compound  space group  theory  remark  formation enthalpy [eV per atom]
MoNi2Ga  P4/mmm  DFT (PBEsol)  -  -0.23
IrMo4Al5  P4/mmm  HSE06 hybrid DFT  -  -0.24
Hf4NiSb  P4/mcc  DFT-LDA  doubtful: it includes the strain energy of another functional's geometry  -0.34
InSbSe2  R-3m  DFT (PBEsol)  -  -0.30
HfMnIrSn  F-43m  HSE06 hybrid DFT  -  -0.30
Sr3CdO4  Pm-3m  DFT (PBEsol)  -  -2.37
Sr2SnCl8  C2/m  PET-MAD-S 1.6+D3(BJ) (machine-learned potential)  -  -2.10
VWTa2C4  R-3m  r2SCAN meta-GGA  -  -0.44
Mg3Pt2Sn4  C2/m  DFT (PBEsol)  -  -0.39
Nb2CoAl3  Cmmm  SOGGA11  -  -0.31
Mo4Ru5Al  P4/mmm  r2SCAN meta-GGA  -  -0.09
NbAlN  P4/nmm  MACE-MPA-0 (machine-learned potential)  -  -0.70
Ba3Mn2FeO9  P3m1  TM  doubtful: it includes the strain energy of another functional's geometry  -2.27
InFeIr2  Pm-3m  MACE-MPA-0 (machine-learned potential)  -  0.02
V4C3  R-3m  DFT (PBEsol)  -  -0.57
PtPdNiGa  Pmmm  DFT-LDA  -  -0.43